crystal & case & method & remark & thermochemical threshold energy at 0 K [eV] \\
\hline
gas-phase dissociative electron attachment e⁻ + Ru(C2Me2)(CO)4 → Ru(CO)4⁻ + MeC≡CMe & C2Me2: 2-butyne & B2GP-PLYP-D3(BJ)//ωB97X-D3(BJ) & not checked against measurements & -0.84 \\
gas-phase ion-pair formation e⁻ + CuH(vtms) → Cu(vtms)⁺ (rearranged) + H⁻ + e⁻ & vtms: vinyltrimethylsilane & r2SCAN-D4//ωB97X-D3(BJ) & not checked against measurements & 8.47 \\